formula; symmetry; theory; result
PaCu4Si3; P4/mmm; DFT (r2SCAN); "interband contribution to ε2 at 3 eV 11; interband contribution to ε2 at 5 eV 10"
La3IrIn5; P-62m; DFT (r2SCAN); "interband contribution to ε2 at 0.5 eV 35; interband contribution to ε2 at 0.75 eV 26; interband contribution to ε2 at 1 eV 27; interband contribution to ε2 at 1.25 eV 22; interband contribution to ε2 at 1.5 eV 31; interband contribution to ε2 at 2 eV 24"
Sc2Rh3In; P4/mmm; DFT (r2SCAN); "interband contribution to ε2 at 0.5 eV 105; interband contribution to ε2 at 0.75 eV 63; interband contribution to ε2 at 1 eV 34; interband contribution to ε2 at 1.25 eV 23; interband contribution to ε2 at 1.5 eV 20; interband contribution to ε2 at 2 eV 13"
LaRhPd; Imma; DFT (r2SCAN); "interband contribution to ε2 at 3 eV 19; interband contribution to ε2 at 5 eV 9.3"